First-principles data

Task: estimate the r2SCAN result for the Ge–P complex (Ge(Ga)–P(N)) in gallium(III) nitride.
Answer: energy of the lowest-lying structure found with net charge +1 and pair distance 3.23 Å, referenced to the closest pair 0.27 eV, energy of the lowest-lying structure found with net charge +1 and pair distance 3.73 Å, referenced to the closest pair 0.19 eV, energy of the lowest-lying structure found with net charge +1 and pair distance 3.74 Å, referenced to the closest pair 0.16 eV and energy of the lowest-lying structure found with net charge +1 and pair distance 4.54 Å, referenced to the closest pair 0.12 eV

Q: What does r2SCAN give for the F–Mg complex (F(O)–Mg(Zn)) in IGZO in P2/m (ordered alloy phase)?
A: The energy of the lowest-lying structure found with net charge +1 and pair distance 3.85 Å, referenced to the closest pair is 0.07 eV, the energy of the lowest-lying structure found with net charge +1 and pair distance 4.44 Å, referenced to the closest pair is 0.06 eV and the energy of the lowest-lying structure found with net charge +1 and pair distance 4.95 Å, referenced to the closest pair is 0.10 eV.

Task: estimate the r2SCAN result for the F–Sn complex (F(O)–Sn(In)) in bixbyite indium(III) oxide in Ia-3.
Answer: energy of the lowest-lying structure found with net charge +2 and pair distance 4.01 Å, referenced to the closest pair -0.31 eV, energy of the lowest-lying structure found with net charge +2 and pair distance 4.11 Å, referenced to the closest pair -0.21 eV and energy of the lowest-lying structure found with net charge +2 and pair distance 4.55 Å, referenced to the closest pair -0.26 eV